Calculated properties

Ta2LiKO6 in R3, rhombohedral, ε_[0001] = +3%, uniaxial by LDA => me* 0.72 mₑ